DFT results

According to r2SCAN meta-GGA, an O atom (bonded to 2 In and 1 Zn at 2.03 to 2.17 Å) in amorphous InGaZnO4 of low density (5.24 g/cm³) (defect-free, quenched sample 2) (remark: such values missed their lab check; a learned potential made the glass) has a ¹⁷O NMR quadrupolar coupling parameter C_Q of 4.15 MHz and a quadrupole asymmetry parameter η of 0.74.